Calculations on trigonal KRhSe₂ (P3̄m1) with HSE06 yield an average electron effective mass of 0.35 m_e.

With HSE06, we obtain for tetragonal GaIr₂Mg (P4/mmm) a mean atomic volume of 14.0 Å³ per atom.

With SevenNet-l3i5 (machine-learned potential), we obtain for tetragonal MoSiY (P4/nmm) a single-crystal elastic constant C44 of 49.54 GPa, a Poisson's ratio from the Hill-averaged bulk and shear moduli of 0.306, a speed of sound (longitudinal, polycrystalline) of 4.792 km s⁻¹, a S-wave velocity of the polycrystalline material of 2.535 km s⁻¹ and a Debye temperature (elastic) of 310.4 K.

With LDA, we obtain for cubic CuNi₄Sc (F4̄3m) (at 6 GPa) an electronic DOS in a window of about ±0.2 eV centered on the Fermi energy of 0.964 states/eV per atom.

Calculations on trigonal HfS₄Se₆Ti₄ (P3m1) with HSE06+D3(BJ) yield an incompressibility of 47 GPa.

Calculations on cubic Mg₆O₈Si (Fm3̄m) with TASK yield a mh* (harmonic average over directions) of 2.546 m_e.

Calculations on orthorhombic BeS₄SeZn₄ (Imm2) with r²SCAN+rVV10 (remark: doubtful: it includes the strain energy of another functional's geometry) yield a ΔEf of -1.01 eV/atom.

Calculations on HfTiMo2Si4 (Pm) with HSE06 yield a calculated band gap of 0.00 eV.

Calculations on trigonal HfMoN₂ (P312) with optB88-vdW yield an electronic DOS in a window of about ±0.4 eV centered on the Fermi energy of 0.330 states/eV per atom.

Calculations on K2Na2SSe (P4mm) with AK13 yield an average electronic part of the relative permittivity of 2.759, an onset energy of strong light absorption (abs. coeff. 10/μm) of 6.548 eV, a reflectance R at λ = 589 nm of 6.113 %, a 589 nm refractive index of 1.657, an extinction coefficient κ (λ = 589 nm) of 0.000 and a 193 nm refractive index of 2.327.

With r2SCAN, we obtain for Ge3Si5 (R3m) a density of 3.539 g/cm3, an average nearest-neighbour interatomic distance of 2.382 angstrom, a length of lattice vector a of 3.903 angstrom, a unit cell dimension c of 38.23 angstrom and a mean bond length between the Ge site and its 4 nearest neighbours of 2.396 angstrom.

Calculations on Mg2AuIn (Cmmm) with vdW-DF3-opt1 yield an electronic DOS in a window of about ±0.2 eV centered on the Fermi energy of 0.285 states/eV per atom and a Fermi velocity averaged over the Fermi surface of 10.65 10⁵ m/s.

Calculations on trigonal Ga₆SSe₅ (P3m1) (at 6 GPa) with HSE06+D3(BJ) yield a calculated band gap of 1.33 eV.

Calculations on chalcopyrite BCuS₂ with PET-OMAD-S (machine-learned potential) yield a ΔEf of -0.43 eV/atom.

With PBEsol, we obtain for cubic LiRuSnTa (F4̄3m) an average electron effective mass of 0.43 m_e.

Calculations on cubic GeP₂ (Pa3̄) with LDA yield an electronic DOS in a window of about ±0.4 eV centered on the Fermi energy of 0.249 states/eV per atom.